When vacancy-mediated migration of osmium in nickel silicide (Ni₂Si) (Pnma) (Ni-site species + V_Ni pair, cell setting with b < a < c) is calculated with DFT-r2SCAN, the QB(Os, TS) from Bader charge analysis is -1.30 e, the Os magnetic moment at the saddle point is 0 Bohr magnetons, the saddle-point relaxation volume is 2.0 Å³, the shortest Os–Si separation in the transition-state geometry is 2.30 Å and the shortest Os–Ni separation in the transition-state geometry is 2.56 Å.